compound & symmetry & system & theory & remark & result \\
\hline
glassy HfO₂ & - & one N2 molecule, at one cell's bottleneck, in a ring of 4 Hf and 4 O atoms, centred 1.88 Å from the nearest atom of the undisturbed glass, closest contact N to O 2.24 Å & r2SCAN on r2SCAN+rVV10 geometries & not checked against measurements; a learned potential made the glass; bonds of the glass change; for the intact gas, which may also react with the glass; a lower path may be missing & overall permeation barrier along the optimal minimum-energy path (MEP) through the glass, referenced to the isolated gas species 4.44 eV; diffusion energy barrier ΔE_diff (top of the easiest pathway through the glass, with the lowest-energy site as zero) 2.71 eV \\
amorphous Si₃N₄ with surface densities of 4.3 NH₂ and 4.3 NH per nm² & - & reaction N-H* + Si2Cl6 → N-Si(SiCl3)Cl2* + HCl, 1.16 nm² cell & rev-vdW-DF2//r2SCAN+rVV10 & not checked against measurements; its edge-sharing tetrahedra may be unusually reactive; one patch of a glass that a learned potential made; the slab has a lower form & reaction energy between isolated reactants and isolated products -0.31 eV \\
SiCl4 adsorbed on fluorinated rutile GeO2(110), with 5.6 terminal F and 5.6 bridging F per nm² & - & coverage 0.93 per nm², intact & RPBE-D3//r2SCAN+rVV10 & not checked against measurements; depends on the slab's thickness & energy of adsorption, negative when adsorption is favorable -0.32 eV \\
B82-Zr₂Al & P6₃/mmc & r2SCAN structure & LAK + Boltzmann transport with a constant mean free path & not checked against measurements & orbital magnetoresistance with the field perpendicular to the current (three-axis average, field × mean free path = 100 T nm) 0.85 %; orbital magnetoresistance with the field perpendicular to the current (three-axis average, field × mean free path = 1000 T nm) 31 %; longitudinal orbital magnetoresistance Δρ/ρ at Bℓ = 100 T nm, averaged over three axes 0.25 %; longitudinal orbital magnetoresistance Δρ/ρ at Bℓ = 1000 T nm, averaged over three axes 8.2 % \\
tetragonal NaAlSi & P4/nmm & r2SCAN structure & PBEsol + Boltzmann transport with a constant relaxation time & the same calculation in r2SCAN missed its lab check on Hall coefficients for a constant mean free path; a component's sign depends on the scattering that is assumed; so anisotropic that a polycrystal's value can lie far from the mean & weak-field ordinary Hall coefficient at 295 K with the magnetic field along the a axis 48.0 ×10⁻¹⁰ m³/C; ordinary Hall coefficient R0 in the low-field limit (T = 295 K, H ∥ c, negative for electrons) -9.91 ×10⁻¹⁰ m³/C; orientationally averaged weak-field ordinary Hall coefficient at 295 K 28.7 ×10⁻¹⁰ m³/C \\
monoclinic HfZrO₄ & Pc & yttrium-hydrogen pair (Y_Zr–Hᵢ), polar orthorhombic phase, Hf and Zr in alternate (001) planes, charge -2, C1 symmetry, local vibrational mode: the highest of 3 & PBEsol at r2SCAN's lattice & - & vibrational wavenumber in the harmonic approximation using a cell with 96 sites and a single k point 1405 cm^-1 \\
H/O/TiN(111) with a full O layer on the next-layer N sites and an H:O ratio of 1:3, H sitting on O & - & reaction O-H* + MoO2Cl2 → O-MoOCl2(OH)*, 0.93 nm² cell, gas at 10 Pa & transition-state theory on optB88-vdW//r2SCAN+rVV10 & r2SCAN+rVV10 missed its lab check on sticking probabilities; crowded by its periodic images; the adsorbed molecule is an ion & log10 of the first-order rate constant for reaction of the adsorbed species, in s⁻¹, at 250 °C 12.6 \\
neutral Ti atom interacting with a neutral Cu atom in vacuum & - & lowest electronic state found, head-on collision, by centre-of-mass energy & scalar-relativistic CCSD(T) & not checked against measurements; less sure, as one determinant describes the pair poorly & minimum internuclear distance at a collision energy of 1 eV 1.814 Å; minimum internuclear distance at a collision energy of 3 eV 1.664 Å; minimum internuclear distance at a collision energy of 10 eV 1.419 Å; minimum internuclear distance at a collision energy of 30 eV 1.187 Å \\
Al2O3 on As-terminated GaAs(001) & - & Al atom (bonded to 2 O at 1.76 to 1.86 Å and 2 As at 2.41 to 2.47 Å; 0.3 Å into the amorphous Al2O3 from the interface) in a stack & HSE06 ΔSCF & atoms' shifts narrowly missed their lab check; one small model of the interface; the frozen core made Al's shifts 12% off in test molecules & core-level shift (CLS) of Al 2p from its mean binding energy at interior sites of the amorphous Al₂O₃ -2.01 eV \\
gas-phase dissociative electron attachment e⁻ + InH(OtBu) → In(OtBu) + H⁻ & - & - & ωB97M-V//ωB97X-D3(BJ) & not checked against measurements & thermochemical threshold Eth(0 K) 0.16 eV \\
the gas-phase reaction SiCl(CH3)3 + SiH(OSiH3)3 → SiH(CH3)3 + SiCl(OSiH3)3 & - & second reactant: a molecular model of a hydride; surface modeled: silica & transition-state theory with Eckart tunneling on ωB97M-V//ωB97X-D3(BJ) & not checked against measurements & log10 of the ratio of reaction rate to collision rate at 100 °C in the high-pressure limit -30.1; log10 of the ratio of reaction rate to collision rate at 200 °C in the high-pressure limit -25.1; log10 of the ratio of reaction rate to collision rate at 300 °C in the high-pressure limit -21.8; log10 of the ratio of reaction rate to collision rate at 400 °C in the high-pressure limit -19.5 \\
Co(CO)₂(NO)* dissociation into Co(CO)₂* and NO* on the Co/Si-terminated CoSi₂(110) surface & - & - & harmonic transition-state theory on rev-vdW-DF2 & this method missed its lab check on barriers & log10 of the forward rate coefficient in s⁻¹ at 200 °C 7.7; log10 of the forward rate coefficient in s⁻¹ at 300 °C 8.6; log10 of the forward rate coefficient in s⁻¹ at 400 °C 9.3; log10 of the site-normalized backward rate constant in s⁻¹ at unit coverages, 300 °C 7.1 \\
γ-CuBe & - & - & DFT (PBEsol) & not checked against measurements & electron-phonon coupling parameter 0.323; transport EPC constant λtr 0.362; ω_log 28.8 meV \\
gaseous TaF(NH2) & - & name: amidofluorotantalum & PBE0-D3(BJ)//ωB97X-D3(BJ) & not checked against measurements; a ground state's spin is unsure & vertical ionization energy 7.32 eV; adiabatic IP 7.12 eV; E(neutral) − E(anion) with both at the neutral equilibrium geometry 0.62 eV; adiabatic electron affinity EA_ad 0.68 eV; anion VDE 0.89 eV \\
reaction Ti(CH3CH(CH3)O)(CH3C(CH3)O)* → Ti(CH3CH(CH3)O)* + CH3C(CH3)O* on Si-terminated C49-TiSi2(021) (axes a < c < b) & - & - & harmonic transition-state theory on optB88-vdW//rev-vdW-DF2 & the same calculation in rev-vdW-DF2 missed its lab check on barriers; the surface itself rearranges & log10 of the forward rate coefficient in s⁻¹ at 200 °C 1.7; log10 of the forward rate coefficient in s⁻¹ at 300 °C 3.7; log10 of the forward rate coefficient in s⁻¹ at 400 °C 5.0; log10 of the site-normalized backward rate constant in s⁻¹ at unit coverages, 300 °C 8.8 \\
dissociative ionization of gaseous C₂H₃Cl by electron impact to give CHCl + CH₂⁺ + 2 e⁻ & - & parent molecule: chloroethylene & CCSD(T)//ωB97X-D3(BJ) & a ground state's spin is unsure; spin-contaminated & thermochemical threshold Eth(0 K) 17.37 eV \\
hexagonal wurtzite AlN having Ca on 6.25% of its cation sites and compensating vacancies on 2.08% of its N sites & - & stress-free, one quasi-random Al45Ca3N47 cell, single domain & hybrid DFT (HSE06) & the same calculation in r2SCAN+rVV10 missed its lab check & piezoelectric strain coefficient d33 9.5 pm/V; piezoelectric strain coefficient d31 -2.5 pm/V; piezoelectric strain coefficient d15 -3.2 pm/V; effective d33,f of a film clamped by its substrate, along c 8.00 pm/V \\
gaseous RhCp(CO)(PMe3) & - & name: carbonyl(cyclopentadienyl)(trimethylphosphine)rhodium & ωB97M-V//ωB97X-D3(BJ) & the ion is at best metastable & contribution from outside the free atoms' occupied shells to the extra electron's orbital in the optimised anion 6 %; root-mean-square radius of the excess electron's orbital at the optimized anion geometry 2.3 Å \\
neutral F atom interacting with a neutral Ir atom in vacuum & - & lowest electronic state found, classical scattering by the repulsive part of the potential, by centre-of-mass energy & scalar-relativistic ωB97M-V & not checked against measurements & MTCS at 100 eV 3.01 Å²; MTCS at 300 eV 1.87 Å²; MTCS at 1000 eV 1.00 Å²; MTCS at 3000 eV 0.497 Å² \\
α-cristobalite SiO2(101) with 4.9 single silanols per nm² & - & reaction O-H* + GeCl4 → O-GeCl3* + HCl (first ligand exchange), 1.63 nm² cell & transition-state theory on HSE06-D3(BJ)//r2SCAN+rVV10 with a CCSD(T) cluster correction & r2SCAN+rVV10 missed its lab check on barriers; a higher saddle may lie on the way & log10(k/s⁻¹) from the adsorbed state at 300 °C 3.7; log10(k/s⁻¹) from the adsorbed state at 400 °C 4.9 \\
polar orthorhombic (Pca21) ZrO2 with Y on 12.5% of the cation sites and compensating vacancies on 3.12% of the O sites, with the dopants filling adjacent cation planes in turn, normal to the polar phase's b axis & - & stress-free, Zr28Y4O62 cell & DFT (LDA) & not checked against measurements; the polar phase is strongly distorted & Hill-averaged bulk modulus 178 GPa; GH 78 GPa \\
a 5-layer stack of WSe2 in AbA BcB AbA BaB AbA stacking & - & sites lettered from the bottom, anions in capitals & HSE06 on r2SCAN+rVV10 geometries & not checked against measurements & computed band-gap energy 1.6 eV \\
ZrSiO4 & I41/amd & vacancy of O, in its lowest form at each charge & hybrid DFT (HSE06) & the supercell may bias an open shell's anisotropy; not checked against measurements & sensitivity of the defect formation energy to biaxial tensile strain in the (001) plane, charge state -1, electron chemical potential at the VBM -14 meV/%; strain sensitivity of the defect formation energy under [100] uniaxial tensile stress, signed minimum over orientations (q = -1, Fermi level at VBM) -37 meV/%; max. dE_f/dε over orientations (uniaxial stress ∥ [100], tensile ε > 0, q = -1, EF = E_VBM) 23 meV/% \\
a shorted capacitor of polar (Pca21) Hf0.5Zr0.5O2 (111) between Ru(0001) electrodes & - & 6 cation planes thick, ordered alloy, hcp Ru strained to fit the film, abrupt single-domain model, polarization counted from cubic fluorite, with 1/2 O removed and 1/2 N added for each outermost cation at its top interface, polarized away from the top interface & PBEsol on r2SCAN+rVV10 geometries & not checked against measurements & shift in the top-electrode electron injection barrier, referenced to the stoichiometric interface -0.12 eV \\